First-principles data

| Formula | Space group | System | Method | Result |
|---|---|---|---|---|
| Sb3AsS6 | - | neutral As vacancy in a sheet, 40-atom cell | HSE06 | computed widest gap near the Fermi level 1.078 eV; largest spin moment on one atom 0.114 μB |
| LaZnHfAs$_{3}$ | P2$_{1}$/m, monoclinic | neutral vacancy on the lanthanum sublattice, periodic cell with 24 atoms | optB88-vdW | density of states within about 0.4 eV of the Fermi level 0.326 states/eV per atom |